DFT results

Within r2SCAN+rVV10, orthorhombic lithium indium oxide (LiInO$_2$) (Pnma) is found to have an energy of formation of -2.00 eV/atom.